Simulation summary

When SrRh$_2$Si$_2$ (I4/mmm) is calculated with r2SCAN, the phonon-limited resistivity at 300 K along the best direction in r2SCAN is 12.93 μΩ cm, the ratio of the highest to the lowest resistivity by direction in r2SCAN is 1.46, the phonon-limited resistivity at 77 K by Ziman's formula in r2SCAN is 2.37 μΩ cm, the rise of the phonon-limited resistivity with temperature at 300 K in r2SCAN is 0.38 % per K, the Drude lifetime of the electrons at 300 K in r2SCAN is 16.4 fs and the plasma energy in r2SCAN is 4.27 eV.
We ran r2SCAN on B2 RhAl and found that its phonon-limited resistivity at 300 K along the best direction in r2SCAN is 4.22 μΩ cm, its ratio of the highest to the lowest resistivity by direction in r2SCAN is 1, its phonon-limited resistivity at 77 K by Ziman's formula in r2SCAN is 0.48 μΩ cm, its rise of the phonon-limited resistivity with temperature at 300 K in r2SCAN is 0.391 % per K, its Drude lifetime of the electrons at 300 K in r2SCAN is 46.9 fs and its plasma energy in r2SCAN is 4.97 eV.
We ran r2SCAN on Pd$_3$Be$_5$ (P4/mmm) and found that its phonon-limited resistivity at 300 K along the best direction in r2SCAN is 12.24 μΩ cm, its ratio of the highest to the lowest resistivity by direction in r2SCAN is 1.25, its phonon-limited resistivity at 77 K by Ziman's formula in r2SCAN is 1.65 μΩ cm, its rise of the phonon-limited resistivity with temperature at 300 K is 0.408 % per K, its Drude lifetime of the electrons at 300 K in r2SCAN is 9.4 fs and its plasma energy in r2SCAN is 6.32 eV.
We ran r2SCAN on D023 HfAl3 (I4/mmm) and found that its phonon-limited resistivity at 300 K along the best direction in r2SCAN is 9.18 μΩ cm, its ratio of the highest to the lowest resistivity by direction in r2SCAN is 2.05, its phonon-limited resistivity at 77 K by Ziman's formula is 1.20 μΩ cm, its rise of the phonon-limited resistivity with temperature at 300 K in r2SCAN is 0.393 % per K, its Drude lifetime of the electrons at 300 K in r2SCAN is 20.2 fs and its plasma energy in r2SCAN is 4.68 eV.
When SrRuPH (P4/nmm) is calculated with r2SCAN, the phonon-limited resistivity at 300 K along the best direction in r2SCAN is 18.73 μΩ cm, the ratio of the highest to the lowest resistivity by direction in r2SCAN is 8.84, the phonon-limited resistivity at 77 K by Ziman's formula in r2SCAN is 3.12 μΩ cm, the rise of the phonon-limited resistivity with temperature at 300 K is 0.40 % per K, the Drude lifetime of the electrons at 300 K in r2SCAN is 26.1 fs and the plasma energy in r2SCAN is 2.66 eV.
We ran r2SCAN on YHg (Pm$\bar{3}$m) and found that its phonon-limited resistivity at 300 K along the best direction in r2SCAN is 31.93 μΩ cm.
When LiMgPtSb (F$\bar{4}$3m) is calculated with r2SCAN, the phonon-limited resistivity at 300 K along the best direction in r2SCAN is 41.93 μΩ cm, the ratio of the highest to the lowest resistivity by direction in r2SCAN is 1, the phonon-limited resistivity at 77 K by Ziman's formula in r2SCAN is 8.16 μΩ cm, the rise of the phonon-limited resistivity with temperature at 300 K in r2SCAN is 0.35 % per K, the Drude lifetime of the electrons at 300 K is 20.0 fs and the plasma energy in r2SCAN is 2.41 eV.
When Pt$_6$ZnGa (Fm$\bar{3}$m) is calculated with r2SCAN, the phonon-limited resistivity at 300 K along the best direction in r2SCAN is 29.43 μΩ cm, the ratio of the highest to the lowest resistivity by direction in r2SCAN is 1, the phonon-limited resistivity at 77 K by Ziman's formula in r2SCAN is 6.31 μΩ cm, the rise of the phonon-limited resistivity with temperature at 300 K in r2SCAN is 0.343 % per K, the Drude lifetime of the electrons at 300 K in r2SCAN is 6.0 fs and the plasma energy in r2SCAN is 5.26 eV.
When LiMgIn2 (P4/mmm) is calculated with r2SCAN, the phonon-limited resistivity at 300 K along the best direction in r2SCAN is 6.35 μΩ cm, the ratio of the highest to the lowest resistivity by direction in r2SCAN is 1.19, the phonon-limited resistivity at 77 K by Ziman's formula in r2SCAN is 1.25 μΩ cm, the rise of the phonon-limited resistivity with temperature at 300 K in r2SCAN is 0.354 % per K, the Drude lifetime of the electrons at 300 K in r2SCAN is 10.7 fs and the plasma energy in r2SCAN is 8.24 eV.
We ran r2SCAN on ZrTa$_2$Tc$_2$Os (P3m1) and found that its phonon-limited resistivity at 300 K along the best direction in r2SCAN is 4.41 μΩ cm, its ratio of the highest to the lowest resistivity by direction in r2SCAN is 1.03, its phonon-limited resistivity at 77 K by Ziman's formula in r2SCAN is 0.57 μΩ cm, its rise of the phonon-limited resistivity with temperature at 300 K in r2SCAN is 0.374 % per K, its Drude lifetime of the electrons at 300 K in r2SCAN is 40.9 fs and its plasma energy in r2SCAN is 5.18 eV.
When Nb2InC MAX phase (P63/mmc) is calculated with r2SCAN, the phonon-limited resistivity at 300 K along the best direction in r2SCAN is 20.03 μΩ cm.
When Li$_2$PtSi (F$\bar{4}$3m) is calculated with r2SCAN, the phonon-limited resistivity at 300 K along the best direction in r2SCAN is 10.08 μΩ cm, the ratio of the highest to the lowest resistivity by direction in r2SCAN is 1, the phonon-limited resistivity at 77 K by Ziman's formula in r2SCAN is 1.55 μΩ cm, the rise of the phonon-limited resistivity with temperature at 300 K in r2SCAN is 0.38 % per K, the Drude lifetime of the electrons at 300 K in r2SCAN is 8.1 fs and the plasma energy in r2SCAN is 7.74 eV.
When LuCo$_2$B$_2$ (I4/mmm) is calculated with r2SCAN, the phonon-limited resistivity at 300 K along the best direction in r2SCAN is 10.28 μΩ cm, the ratio of the highest to the lowest resistivity by direction in r2SCAN is 1.33, the phonon-limited resistivity at 77 K by Ziman's formula in r2SCAN is 1.24 μΩ cm, the rise of the phonon-limited resistivity with temperature at 300 K in r2SCAN is 0.427 % per K, the Drude lifetime of the electrons at 300 K is 16.7 fs and the plasma energy in r2SCAN is 4.88 eV.
We ran r2SCAN on LiPdPtZn (F$\bar{4}$3m) and found that its phonon-limited resistivity at 300 K along the best direction in r2SCAN is 3.45 μΩ cm, its ratio of the highest to the lowest resistivity by direction in r2SCAN is 1, its phonon-limited resistivity at 77 K by Ziman's formula in r2SCAN is 0.60 μΩ cm, its rise of the phonon-limited resistivity with temperature at 300 K in r2SCAN is 0.37 % per K, its Drude lifetime of the electrons at 300 K in r2SCAN is 32.5 fs and its plasma energy in r2SCAN is 6.61 eV.
When Mg$_2$Ti$_4$C$_3$O$_3$ (P$\bar{3}$m1) is calculated with r2SCAN, the phonon-limited resistivity at 300 K along the best direction in r2SCAN is 19.99 μΩ cm, the ratio of the highest to the lowest resistivity by direction in r2SCAN is 924.21, the phonon-limited resistivity at 77 K by Ziman's formula in r2SCAN is 1.53 μΩ cm, the rise of the phonon-limited resistivity with temperature at 300 K in r2SCAN is 0.49 % per K, the Drude lifetime of the electrons at 300 K in r2SCAN is 17.9 fs and the plasma energy in r2SCAN is 3.02 eV.
We ran r2SCAN on Sc$_2$IrPd (Fm$\bar{3}$m) and found that its phonon-limited resistivity at 300 K along the best direction in r2SCAN is 6.40 μΩ cm, its ratio of the highest to the lowest resistivity by direction in r2SCAN is 1, its phonon-limited resistivity at 77 K by Ziman's formula in r2SCAN is 1.07 μΩ cm, its rise of the phonon-limited resistivity with temperature at 300 K in r2SCAN is 0.36 % per K, its Drude lifetime of the electrons at 300 K is 22.5 fs and its plasma energy in r2SCAN is 5.83 eV.